BeZnTe2 (space group No. 33) / r2SCAN+rVV10 / volume per atom 25.1 Å^3/atom
SnMn2Ge (space group No. 191) / DFT (r2SCAN) / maximum atomic magnetic moment μ_max 2.75 μ_B / volume magnetization μ0M 0.82 T / modulus of the electron spin polarization P(EF) 26 % / E(lowest non-FM order) − E(FM) 13 meV per magnetic atom
Gd3TiO6 (space group Ia-3) / r2SCAN+U / volume per atom 14.5 Å^3/atom
MnNb4C2 (space group No. 63) / DFT (r2SCAN) / incompressibility 185 GPa
Mn5Nb2Ti3 (space group No. 12) / DFT (r2SCAN) / formation energy -0.07 eV atom⁻¹
LiNbMnAl (space group F-43m) / DFT (r2SCAN) / formation energy -0.07 eV atom⁻¹
CoRuWTe6 (space group C2/m) / r2SCAN+rVV10 / volume per atom 25.1 Å^3/atom
ZrSr3Se5 (space group No. 12) / r2SCAN+rVV10 / volume per atom 28.8 Å^3/atom
disilicon hexaiodide (space group No. 148) / DFT (r2SCAN) / density 3.75 g/cm3 / formation energy with respect to competing phases -20 meV/atom / cohesive energy (E_coh) 2.53 eV atom⁻¹
TaB6 (space group P3m1) / DFT (r2SCAN) / formation energy -0.14 eV atom⁻¹
Mo3PN4 (space group No. 162) / r2SCAN+rVV10 / total magnetic moment per atom 0.00 μB per atom
MoMn2F7 (space group No. 20) / hybrid DFT (HSE06) / formation energy -2.75 eV atom⁻¹